Computed values

formula; system; theory; remark; oxygen-17 quadrupole coupling constant (QCC) [MHz]; site spin magnetisation (Voronoi-cell integration) [electrons]
monoclinic zirconium(IV) oxide; substitutional aluminum impurity at the zirconium site neighboring a hydrogen interstitial defect, charge +1, spin 1/2, about C1 symmetry, nucleus: O with 1 Al at 1.96 Å and 3 Zr at 2.14 to 2.34 Å, 2.7 Å from the atom with the most spin; r2SCAN on HSE06 geometries; a lower, rearranged state exists; 1.00; 0.032